Calculated properties

orthorhombic V2SnMoO8 in Immm, orthorhombic | LAK (remark: doubtful: it includes the strain energy of another functional's geometry) | mixing enthalpy with respect to Immm V3MoO8 and Immm Sn3MoO8 -11.10 meV atom⁻¹